First-principles data

| Crystal | Space group | Functional | V/N [Å3/atom] |
|---|---|---|---|
| tetragonal Ca4IrRhAg2N2 | No. 139 | SOGGA11 | 20.2 |
| CdZn4Se4Te | Imm2 | PET-OMat-S (machine-learned potential) | 25.9 |
| orthorhombic CuInSSe | No. 24 | GGA-PBEsol | 22.3 |
| Ta2Nb2AsP3 | Cm | SOGGA | 15.7 |
| hexagonal RuCo5 | No. 189 | PET-OMat-S (machine-learned potential) | 11.2 |
| cubic V6IrGa | No. 200 | HSE | 13.2 |
| tetragonal Zr2Ti2PbSb | No. 107 | HSE | 20.8 |
| monoclinic Pb3SnSSe3 | No. 8 | PET-MAD-S 1.6 (machine-learned potential) | 28.4 |
| tetragonal ReAlGe | No. 129 | GGA-PBEsol | 14.2 |
| tetragonal SnAu2InSb2 | No. 115 | AM05 | 25.0 |
| monoclinic SrPb2O2Cl2 | No. 12 | vdW-DF-cx | 24.3 |
| triclinic PtTe5 | No. 2 | r²SCAN | 29.7 |